Calculated properties

With PBEsol, we obtain for SrPt2InSb (P2_1/m) a density of states within about 0.2 eV of the Fermi level of 0.514 states/eV per atom, a shear modulus (Hill average) of 20.00 GPa, a Young's modulus (Hill average) of 56.17 GPa, a Poisson's ratio (Hill average) of 0.404, a longitudinal speed of sound in a polycrystal of 3.454 km/s and a transverse speed of sound in a polycrystal of 1.384 km/s.
Calculations on La2Ni2Ga (Cmmm) with PBEsol yield a density of states within about 0.2 eV of the Fermi level of 0.736 states/eV per atom.
With optB88-vdW, we obtain for Sc3Ru2PdIn3 (P-62m) a density of states within about 0.2 eV of the Fermi level of 0.803 states/eV per atom.
With r²SCAN, we obtain for the (10-10) surface of Ca2PdAl3 (P63/mmc) (14.5 Å film) (remark: doubtful) a density of states within about 0.2 eV of the Fermi level of 0.366 states/eV per atom.
Calculations on an Ir2Pt(010) slab (Cmcm) (thickness t = 11.6 Å) with HSE12s yield a density of states within about 0.2 eV of the Fermi level of 0.763 states/eV per atom.
Calculations on a Ti2Pt(100) slab (I4/mmm) (thickness t = 11.0 Å) with HSE06 yield a density of states within about 0.2 eV of the Fermi level of 0.503 states/eV per atom.
With BEEF-vdW, we obtain for Ru2CuAl3 (Cmmm) a density of states within about 0.2 eV of the Fermi level of 0.332 states/eV per atom.
Calculations on ScAgSn (P-6m2) with r²SCAN yield a density of states within about 0.2 eV of the Fermi level of 0.507 states/eV per atom and a mean Fermi velocity of 4.931 10⁵ m/s.